LAK on r2SCAN geometries run on a-InGaZnO4 obtained at a quenching rate of 270 K ps⁻¹, O atom (bonded to 2 In and 2 Zn; 3.59 Å from the defect) at an O vacancy holding one H (charge -1; as H on metal; the missing O was bonded to 1 In, 1 Ga and 1 Zn; nearest metals Zn at 1.6 Å, In at 2.0 Å, Ga at 2.5 Å, Zn at 3.1 Å and Zn at 3.5 Å) (remark: such values missed their lab check; a learned potential made the glass; it may ionize in a larger cell; metals trap two of the electrons, and in HSE06 such forms are almost never as stable as charge +1; includes a lasting rearrangement of the glass) finished: ¹⁷O QCC (C_Q) = 1.30 MHz
r2SCAN run on amorphous In-Zn oxide (In:Zn = 1:5), O atom (bonded to 1 In and 3 Zn; 3.95 Å from the defect) at interstitial H (charge +1; as a hydroxyl; nearest metals Zn at 2.5 Å, Zn at 2.5 Å, Zn at 2.5 Å, Zn at 2.6 Å and Zn at 2.7 Å) (remark: such values missed their lab check; a learned potential made the glass; the sign means little, as η is near 1) finished: ¹⁷O QCC (C_Q) = -1.61 MHz, quadrupole asymmetry parameter η = 0.94